First-principles data

compound  space group  case  theory  remark  result
rhombohedral Be₃PbS₂Se₂  #160  -  GGA-PBE  -  density of states within about 0.2 eV of the Fermi level 0.149 states/eV per atom
monoclinic Co₂PdNiGe₄  #6  -  revTPSS  -  density of states within about 0.2 eV of the Fermi level 0.306 states/eV per atom
hexagonal TiHfSi  #194  +2.4% equibiaxial strain in (0001), other strain components zero  GGA-PBE  doubtful  density of states within about 0.2 eV of the Fermi level 0.395 states/eV per atom
tetragonal K₄Cd₂CS₂  #123  1.5 GPa  GGA-PBEsol  -  density of states within about 0.2 eV of the Fermi level 0.420 states/eV per atom
TaWMo2  P2/m  +2% biaxial strain in the (001) plane  GGA-PBE  -  density of states within about 0.2 eV of the Fermi level 0.436 states/eV per atom; mean Fermi velocity 6.939 10⁵ m/s; mean in-plane stress, positive in tension 7.769 GPa
Fe2PtPd  I4/mmm  -  LDA  -  density of states within about 0.2 eV of the Fermi level 0.655 states/eV per atom; mean Fermi velocity 4.389 10⁵ m/s; spin polarisation near the Fermi level -43.81 %; largest spin moment on one atom 2.864 μB
tetragonal BaSnZrNbO₆  #99  -  r²SCAN  -  density of states within about 0.2 eV of the Fermi level 0.297 states/eV per atom
C15 NaPt2  Fd-3m  -  r²SCAN  -  density of states within about 0.2 eV of the Fermi level 0.365 states/eV per atom
trigonal NiAgIn  #156  +1% uniaxial deformation along [1-100]  GGA-PBEsol  -  density of states within about 0.2 eV of the Fermi level 0.488 states/eV per atom; energy relative to the unstrained cell 0.235 meV/atom; uniaxial stress, positive in tension 0.210 GPa
trigonal Ga₃NPAs  #156  -  GGA-PBE  -  density of states within about 0.2 eV of the Fermi level 0.096 states/eV per atom
monoclinic Mo₄FeNiB₄  #12  -  r²SCAN  -  density of states within about 0.2 eV of the Fermi level 0.429 states/eV per atom
Pd2CoNiGe2Si2  Pm  -  GGA-PBE  -  density of states within about 0.2 eV of the Fermi level 0.314 states/eV per atom
orthorhombic ordered W₀.₅Mo₀.₅  #74  initial structure: Imma  revPBE  -  density of states within about 0.2 eV of the Fermi level 0.521 states/eV per atom; mean Fermi velocity 7.525 10⁵ m/s
tetragonal Li₂MnCoAs₂  #115  -  LDA  doubtful  density of states within about 0.2 eV of the Fermi level 0.720 states/eV per atom; spin polarisation near the Fermi level -40.51 %; largest spin moment on one atom 1.795 μB
hexagonal Ti₄AlC₂As  #187  +3% uniaxial deformation along [1-100]  r²SCAN  -  density of states within about 0.2 eV of the Fermi level 0.488 states/eV per atom; energy relative to the unstrained cell 6.743 meV/atom; uniaxial stress, positive in tension 5.868 GPa
tetragonal Ag₃In₂Sn  #123  uniaxially strained by +2.25% along [100], zero transverse strain  LAK  doubtful  density of states within about 0.2 eV of the Fermi level 0.344 states/eV per atom
trigonal PdAu₃Sn  #156  -2.25% equibiaxial strain in (0001), other strain components zero  revTPSS  -  density of states within about 0.2 eV of the Fermi level 0.418 states/eV per atom
Ta₄MoS₁₀  -  ultrathin sheet  r²SCAN+SOC  -  density of states within about 0.2 eV of the Fermi level 0.441 states/eV per atom
Si2CGe  Pmn21  +1.5% biaxial strain in the (001) plane  GFN1-xTB (tight binding)  doubtful: it relaxed to a cell whose proportions differ from the given one's by over 8%  density of states within about 0.2 eV of the Fermi level 0.055 states/eV per atom; energy relative to the unstrained cell 6.086 meV/atom; mean in-plane stress, positive in tension 3.972 GPa
orthorhombic ScNbSn₄  #22  -  r²SCAN  -  density of states within about 0.2 eV of the Fermi level 0.372 states/eV per atom
trigonal CoCuAl₃  #156  +2% equibiaxial strain in (11-20), other strain components zero  GGA-PBEsol  -  density of states within about 0.2 eV of the Fermi level 0.285 states/eV per atom; mean in-plane stress, positive in tension 5.934 GPa
orthorhombic ZrTaGe₂  #25  uniaxially strained by -2.4% along [010], zero transverse strain  GGA-PBE  -  density of states within about 0.2 eV of the Fermi level 0.524 states/eV per atom; energy relative to the unstrained cell 8.860 meV/atom; uniaxial stress, positive in tension -6.651 GPa
hexagonal MnRuAs  #189  6 GPa  LDA  -  density of states within about 0.2 eV of the Fermi level 0.759 states/eV per atom; spin polarisation near the Fermi level -10.67 %; largest spin moment on one atom 3.204 μB
Ge₂PbC₃  -  ultrathin sheet  GGA-PBE  -  density of states within about 0.2 eV of the Fermi level 0.171 states/eV per atom
Sr2ZrRuO6  I4/m  -  GGA-PBE  -  density of states within about 0.2 eV of the Fermi level 0.255 states/eV per atom; spin polarisation near the Fermi level -97.09 %; largest spin moment on one atom 1.333 μB
orthorhombic TiSi  #65  +4.5% equibiaxial strain in (010), other strain components zero  GGA-PBEsol  -  density of states within about 0.2 eV of the Fermi level 0.569 states/eV per atom; energy relative to the unstrained cell 53.65 meV/atom; mean in-plane stress, positive in tension 12.79 GPa
monoclinic ZrTiV₂N₄  #10  (001)-plane biaxial strain: -1.2%  GGA-PBE  doubtful  density of states within about 0.2 eV of the Fermi level 0.534 states/eV per atom; energy relative to the unstrained cell 4.533 meV/atom; mean in-plane stress, positive in tension -6.047 GPa
TaS₂  -  ultrathin sheet, -1.2% in-plane biaxial strain  GGA-PBEsol  -  density of states within about 0.2 eV of the Fermi level 0.719 states/eV per atom; energy relative to the unstrained cell 4.822 meV/atom; mean in-plane stress, positive in tension -2.084 N/m
Si4Ge3Sn  P3m1  -  GGA-PBE  -  density of states within about 0.2 eV of the Fermi level 0.084 states/eV per atom
rock-salt ZnS  #225  -  TPSS  -  density of states within about 0.2 eV of the Fermi level 0.048 states/eV per atom
trigonal ordered W₀.₅Mo₀.₅N  #164  (0001)-plane biaxial strain: -0.5%  rSCAN  -  density of states within about 0.2 eV of the Fermi level 0.423 states/eV per atom; mean Fermi velocity 7.637 10⁵ m/s
orthorhombic TiVSi₄  #22  (100)-plane biaxial strain: -2%  LDA  -  density of states within about 0.2 eV of the Fermi level 0.296 states/eV per atom